DFT results

bcc Fe (space group Im$\bar{3}$m, no. 229), Pt$_{Fe}$ center by RPBE → solute local moment 0.5 μB, defect-induced magnetic moment change ΔM 1.0 μB